Calculated properties

crystal, symmetry, case, functional, remark, result
Li4HgGeO4, C2/m, at 12 GPa, SCAN, doubtful, DOS within ~0.2 eV of E_F 0.116 states/eV per atom
RhCu₂Al₆, "P2/m, monoclinic", -, r2SCAN, -, DOS within ~0.2 eV of E_F 0.300 states/eV per atom
Pd₄PtGe, "P6̄m2, hexagonal", using the Co₄PtGe cell parameters, PBEsol, -, DOS within ~0.2 eV of E_F 0.564 states/eV per atom
SiGe, P63/mmc, -, PBE, -, DOS within ~0.2 eV of E_F 0.371 states/eV per atom; mean Fermi speed 11.14 10⁵ m/s; G_H 26.68 GPa; Young's modulus (Voigt–Reuss–Hill average) 71.21 GPa; energy difference ΔE with respect to the P6̄m2 phase 314.3 meV per atom; polycrystalline Poisson's ratio ν (Hill average) 0.334
CuO, "P4₂/mmc, tetragonal", -, r2SCAN+rVV10, -, DOS within ~0.2 eV of E_F 0.531 states/eV per atom; mean Fermi speed 3.124 10⁵ m/s
CrMoC₂, "R3̄m, rhombohedral", -, r2SCAN+rVV10, -, DOS within ~0.2 eV of E_F 0.409 states/eV per atom; mean Fermi speed 4.084 10⁵ m/s; spin polarisation near the Fermi level 23.03 %; largest single-site spin moment (m_max) 2.220 μB
InAlB2N4, P-6m2, -, LDA, doubtful, DOS within ~0.2 eV of E_F 0.089 states/eV per atom
WTi₃C₄, "R3̄m, rhombohedral", +0.8% (101̄0) biaxial strain, revPBE, -, DOS within ~0.2 eV of E_F 0.264 states/eV per atom
TaCu, "R3̄m, rhombohedral", +2.25% (0001) biaxial strain, PBE, -, DOS within ~0.2 eV of E_F 0.762 states/eV per atom; mean Fermi speed 5.034 10⁵ m/s
Y₂PdZnSn₄, "P4/mmm, tetragonal", using the Y₂PdCdSn₄ cell parameters, LDA, -, DOS within ~0.2 eV of E_F 0.442 states/eV per atom
InS, "P6₃/mmc, hexagonal", external pressure of 1.5 GPa, r2SCAN+rVV10, -, DOS within ~0.2 eV of E_F 0.454 states/eV per atom; mean Fermi speed 5.890 10⁵ m/s
Hf₂S, "P6₃/mmc, hexagonal", +1% (112̄0) biaxial strain, WC, -, DOS within ~0.2 eV of E_F 0.473 states/eV per atom